Calculated properties

HfCl4 adsorbed on a full inhibitor layer of CF3C2H4SH (bound by CF3C2H4SH + OH* → C3H4SF3* + H2O; 3.3 per nm²), less one molecule per cell, on a-HfO2 with an OH site density of 6.7 sites/nm² (cell footprint 1.19 nm², gas pressure set to 10 Pa) was studied in transition-state theory on optB88-vdW//r2SCAN+rVV10 (remark: not checked against measurements; one patch of a glass that a learned potential made; with estimated vibrations), where its log10 of the fractional coverage of physisorbed or chemisorbed intact molecules in equilibrium with the gas at 250 °C, not counting reactions equals 0.0.